Calculated properties

At the PBE level, the (10-10) surface of CoNiGa2Ge (P3m1) shows a PBE adsorption energy E_ads of H of -0.25 eV, a PBE adsorption energy E_ads of S of -1.12 eV and an adsorption energy difference, H minus S (DFT-PBE) of 0.87 eV.